First-principles data

At the DD-r2SCANH with spin-orbit coupling level, monoclinic CuTe2I in P21/c, No. 14 shows an Eg^dir − Eg (DD-r2SCANH) of 0.07 eV.
At the DD-r2SCANH with spin-orbit coupling level, tetragonal ordered Ga0.5Al0.5Sb in P-4m2, No. 115 shows an Eg^dir − Eg (DD-r2SCANH) of 0.00 eV.
According to DD-r2SCANH with spin-orbit coupling, TiSn6O8 in I-4 has an Eg^dir − Eg (DD-r2SCANH) of 0.30 eV.
At the DD-r2SCANH level, CaMgS2 in R-3m shows an Eg^dir − Eg (DD-r2SCANH) of 1.06 eV.
According to DD-r2SCANH with spin-orbit coupling, monoclinic Li2Ba2Mg2Al2GeSiN8 in C2, No. 5 has an Eg^dir − Eg (DD-r2SCANH) of 0.13 eV.
At the DD-r2SCANH with spin-orbit coupling level, monoclinic Li12Cu10Te11 in C2, No. 5 shows an Eg^dir − Eg (DD-r2SCANH) of 0.19 eV.
According to DD-r2SCANH with spin-orbit coupling, hexagonal InAl2Sb3 in P63mc, No. 186 has an Eg^dir − Eg (DD-r2SCANH) of 0.00 eV.
At the DD-r2SCANH with spin-orbit coupling level, monoclinic PbGaF7 in C2/m, No. 12 shows an Eg^dir − Eg (DD-r2SCANH) of 0.00 eV.
At the DD-r2SCANH with spin-orbit coupling level, monoclinic Rb2TiO3 in C2/m, No. 12 shows an Eg^dir − Eg (DD-r2SCANH) of 0.14 eV.
According to DD-r2SCANH with spin-orbit coupling, hexagonal Na3As in P63cm, No. 185 has an Eg^dir − Eg (DD-r2SCANH) of 0.00 eV.
According to DD-r2SCANH with spin-orbit coupling, orthorhombic RbHgF3 in Pnma, No. 62 has an Eg^dir − Eg (DD-r2SCANH) of 0.00 eV.
At the DD-r2SCANH with spin-orbit coupling level, tetragonal CdAs2 in I4122, No. 98 shows an Eg^dir − Eg (DD-r2SCANH) of 0.53 eV.
At the DD-r2SCANH with spin-orbit coupling level, Ruddlesden-Popper Sr2TiO4 in I4/mmm shows an Eg^dir − Eg (DD-r2SCANH) of 0.16 eV.
According to DD-r2SCANH, orthorhombic LiSiB6 in Cmce, No. 64 has an Eg^dir − Eg (DD-r2SCANH) of 0.58 eV.
At the DD-r2SCANH with spin-orbit coupling level, 3R-CuGaO2 shows an Eg^dir − Eg (DD-r2SCANH) of 1.31 eV.
According to DD-r2SCANH with spin-orbit coupling, rhombohedral CeCdF6 in R-3, No. 148 has an Eg^dir − Eg (DD-r2SCANH) of 0.00 eV.
At the DD-r2SCANH with spin-orbit coupling level, Li4SrCa3Al4N8 in P1 shows an Eg^dir − Eg (DD-r2SCANH) of 0.04 eV.
According to DD-r2SCANH with spin-orbit coupling, monoclinic CaCdP2S6 in C2, No. 5 has an Eg^dir − Eg (DD-r2SCANH) of 0.14 eV.
At the DD-r2SCANH with spin-orbit coupling level, orthorhombic CsZn2AlTe4 in C2221, No. 20 shows an Eg^dir − Eg (DD-r2SCANH) of 0.04 eV.
At the DD-r2SCANH with spin-orbit coupling level, hexagonal BeWO4N2 in P63mc, No. 186 shows an Eg^dir − Eg (DD-r2SCANH) of 0.02 eV.
According to DD-r2SCANH with spin-orbit coupling, Ba4Mg3Al4O12 in I4/mmm has an Eg^dir − Eg (DD-r2SCANH) of 0.27 eV.
At the DD-r2SCANH with spin-orbit coupling level, monoclinic LiYSnWO6 in P21, No. 4 shows an Eg^dir − Eg (DD-r2SCANH) of 0.10 eV.
According to DD-r2SCANH, tetragonal LiSiBO4 in I-4, No. 82 has an Eg^dir − Eg (DD-r2SCANH) of 0.52 eV.
According to DD-r2SCANH, monoclinic Ca5Si2N6 in C2/m, No. 12 has an Eg^dir − Eg (DD-r2SCANH) of 0.34 eV.